Calculated properties

Task: estimate the DD-PBE0 on HSE06 geometries result for the (S(Si) + B(Si)) complex in Si (charge 0, spin 1/2, about C3v symmetry, nucleus: S with 3 Si at 2.32 to 2.33 Å, part of the defect, 3.06 Å from the atom with the most spin) (remark: probably depends on the cell's size; the isotropic part lacks core polarization).
Answer: isotropic ³³S hyperfine constant 144 MHz and uniaxial hyperfine constant (A∥ − a)/2 of sulfur-33 -0.41 MHz